| Compound | Space group | Case | Method | Zero-frequency IPA refractive index n(0) | Static birefringence Δn (IPA) |
|---|---|---|---|---|---|
| CsSrH3 | Pm-3m | gap: HSE06, wavelength: 589, thickness: 500 | r²SCAN+rVV10 with independent particles and HSE06's gap, at long wavelengths | 1.72 | 0.000 |
| CsKMg2F6 | Fm-3m, #225 | gap: HSE06, wavelength: 589, thickness: 500 | r²SCAN with independent particles and HSE06's gap, at long wavelengths | 1.48 | 0.000 |
| LiBiMgCl6 | R3, #146 | gap: HSE06, wavelength: 589, thickness: 500 | r²SCAN+rVV10 with independent particles and HSE06's gap, at long wavelengths | 1.93 | 0.081 |
| Mg2Au3PaO6 | C2/m, #12 | gap: HSE06, wavelength: 589, thickness: 500 | r²SCAN with independent particles and HSE06's gap, at long wavelengths | 2.37 | 0.178 |
| Cd(IO3)2 | C2/c, #15 | gap: HSE06, wavelength: 589, thickness: 500 | r²SCAN+rVV10 with independent particles and HSE06's gap, at long wavelengths | 2.13 | 0.217 |
| GaAsO4 | P-42_1m, #113 | gap: HSE06, wavelength: 589, thickness: 500 | r²SCAN+rVV10 with independent particles and HSE06's gap, at long wavelengths | 1.98 | 0.063 |
| HfSi2PoO8 | I-4m2, #119 | gap: HSE06, wavelength: 589, thickness: 500 | r²SCAN with independent particles and HSE06's gap, at long wavelengths | 2.00 | 0.053 |